First-principles data

Q: What does r2SCAN give for KSmF4 (Pnma)?
A: The average self-force constant of K is 57 N/m, the average self-force constant of Sm is 263 N/m and the average self-force constant of F is 93 N/m.

Task: estimate the r2SCAN+U result for NiFeO3 (R3, rhombohedral).
Answer: average self-force constant of Ni 198 N/m, average self-force constant of Fe 339 N/m and average self-force constant of O 196 N/m

Q: What does r2SCAN give for YCr2Al20 (Fd-3m, cubic)?
A: The average self-force constant of Y is 94 N/m, the average self-force constant of Cr is 182 N/m and the average self-force constant of Al is 106 N/m.

Q: What does r2SCAN give for Ge2SiO6 (C2/c, monoclinic)?
A: The average self-force constant of Ge is 632 N/m, the average self-force constant of Si is 740 N/m and the average self-force constant of O is 347 N/m.

Task: estimate the r2SCAN+rVV10 result for osmium tetrachloride (Cmmm, orthorhombic).
Answer: average self-force constant of Os 346 N/m and average self-force constant of Cl 119 N/m

Q: What does r2SCAN give for Sr2PdSn2O8 (C2/m, monoclinic)?
A: The average self-force constant of Sr is 123 N/m, the average self-force constant of Pd is 638 N/m, the average self-force constant of Sn is 413 N/m and the average self-force constant of O is 203 N/m.

Task: estimate the r2SCAN result for calcium pyrovanadate (P-1, triclinic).
Answer: average self-force constant of Ca 114 N/m, average self-force constant of V 736 N/m and average self-force constant of O 242 N/m

Task: estimate the r2SCAN result for Ag2Ga2GeO6 (C2/m, monoclinic).
Answer: average self-force constant of Ag 129 N/m, average self-force constant of Ga 286 N/m, average self-force constant of Ge 424 N/m and average self-force constant of O 241 N/m

Q: What does r2SCAN+rVV10 give for RbPSeS2 (Immm)?
A: The average self-force constant of Rb is 26 N/m, the average self-force constant of P is 354 N/m, the average self-force constant of Se is 131 N/m and the average self-force constant of S is 146 N/m.

Q: What does r2SCAN give for LiSrGaN2 (C2/m, monoclinic)?
A: The average self-force constant of Li is 87 N/m, the average self-force constant of Sr is 109 N/m, the average self-force constant of Ga is 263 N/m and the average self-force constant of N is 180 N/m.

Q: What does r2SCAN give for NaLi3Si6 (Pnma, orthorhombic)?
A: The average self-force constant of Na is 30 N/m, the average self-force constant of Li is 37 N/m and the average self-force constant of Si is 160 N/m.

Q: What does r2SCAN+rVV10 give for Zn2Sn2SbAs3 (C2, monoclinic)?
A: The average self-force constant of Zn is 99 N/m, the average self-force constant of Sn is 160 N/m, the average self-force constant of Sb is 148 N/m and the average self-force constant of As is 150 N/m.

Q: What does r2SCAN+rVV10 give for Tl2BeBr4 (P21/m, monoclinic)?
A: The average self-force constant of Tl is 22 N/m, the average self-force constant of Be is 115 N/m and the average self-force constant of Br is 61 N/m.

Task: estimate the r2SCAN result for TiGe2O6 (C2/c, monoclinic).
Answer: average self-force constant of Ti 393 N/m, average self-force constant of Ge 584 N/m and average self-force constant of O 288 N/m

Task: estimate the r2SCAN+rVV10 result for Sc2SnTe4 (C2/m, monoclinic).
Answer: average self-force constant of Sc 90 N/m, average self-force constant of Sn 45 N/m and average self-force constant of Te 78 N/m

Q: What does r2SCAN+rVV10 give for Cr2S2IBr (Pmm2, orthorhombic)?
A: The average self-force constant of Cr is 183 N/m, the average self-force constant of S is 156 N/m, the average self-force constant of I is 81 N/m and the average self-force constant of Br is 79 N/m.

Q: What does r2SCAN give for Zn2GeAs4 (Pnma, orthorhombic)?
A: The average self-force constant of Zn is 79 N/m, the average self-force constant of Ge is 188 N/m and the average self-force constant of As is 155 N/m.

Q: What does r2SCAN give for Ti8ON4 (P-4m2, tetragonal)?
A: The average self-force constant of Ti is 209 N/m, the average self-force constant of O is 197 N/m and the average self-force constant of N is 253 N/m.

Task: estimate the r2SCAN result for silica (I-42d, tetragonal).
Answer: average self-force constant of Si 797 N/m and average self-force constant of O 420 N/m

Task: estimate the r2SCAN+rVV10 result for C2H5Li2NO6S (Pna21, orthorhombic).
Answer: average self-force constant of Li 83 N/m, average self-force constant of C 867 N/m, average self-force constant of O 385 N/m, average self-force constant of N 999 N/m, average self-force constant of H 250 N/m and average self-force constant of S 1254 N/m

Q: What does r2SCAN give for BaLu2O4 (Cmcm, orthorhombic)?
A: The average self-force constant of Ba is 133 N/m, the average self-force constant of Lu is 232 N/m and the average self-force constant of O is 143 N/m.

Task: estimate the r2SCAN+rVV10 result for 2H-tungsten ditelluride (P63/mmc, hexagonal).
Answer: average self-force constant of W 288 N/m and average self-force constant of Te 176 N/m

Task: estimate the r2SCAN result for scandium(III) selenide (C2/c, monoclinic).
Answer: average self-force constant of Sc 112 N/m and average self-force constant of Se 104 N/m

Q: What does r2SCAN+U give for SrCo2Fe(PO4)3 (Imma, orthorhombic)?
A: The average self-force constant of Sr is 87 N/m, the average self-force constant of Co is 183 N/m, the average self-force constant of Fe is 265 N/m, the average self-force constant of P is 980 N/m and the average self-force constant of O is 334 N/m.

Task: estimate the r2SCAN+rVV10 result for AgZnInTe3 (Cm, monoclinic).
Answer: average self-force constant of Ag 54 N/m, average self-force constant of Zn 81 N/m, average self-force constant of In 115 N/m and average self-force constant of Te 113 N/m

Task: estimate the r2SCAN result for Bi2PdO4 (P4/ncc, tetragonal).
Answer: average self-force constant of Bi 204 N/m, average self-force constant of Pd 356 N/m and average self-force constant of O 164 N/m

Task: estimate the r2SCAN+rVV10 result for C7H7NO6Zn (C2/c, monoclinic).
Answer: average self-force constant of N 626 N/m, average self-force constant of H 246 N/m, average self-force constant of Zn 143 N/m, average self-force constant of C 822 N/m and average self-force constant of O 466 N/m

Q: What does r2SCAN+U give for CaFeGaO4 (Cmcm)?
A: The average self-force constant of Ca is 147 N/m, the average self-force constant of Fe is 322 N/m, the average self-force constant of Ga is 341 N/m and the average self-force constant of O is 210 N/m.

Q: What does r2SCAN+rVV10 give for LaPdBi (F-43m)?
A: The average self-force constant of La is 116 N/m, the average self-force constant of Pd is 53 N/m and the average self-force constant of Bi is 101 N/m.

Q: What does r2SCAN give for half-Heusler lithium zinc antimonide?
A: The average self-force constant of Li is 35 N/m, the average self-force constant of Zn is 61 N/m and the average self-force constant of Sb is 115 N/m.

Task: estimate the r2SCAN+U result for molybdenum trifluoride (R-3c, rhombohedral).
Answer: average self-force constant of Mo 426 N/m and average self-force constant of F 136 N/m

Q: What does r2SCAN give for η-TiNi3 (P63/mmc)?
A: The average self-force constant of Ti is 157 N/m and the average self-force constant of Ni is 159 N/m.